First-principles data

Q: What does HSE06 on r2SCAN geometries give for a Zn atom (bonded to 5 O; 2.70 Å from the defect) at interstitial H (charge +1; as a hydroxyl; nearest metals Ga at 2.4 Å, Zn at 2.5 Å, Zn at 2.7 Å, Zn at 2.8 Å and Ga at 2.9 Å) in amorphous InGaZnO4 (a-InGaZnO4) (remark: such values missed their lab check; a learned potential made the glass; includes a lasting rearrangement of the glass)?
A: The zinc-67 quadrupolar coupling C_Q is -18.3 MHz.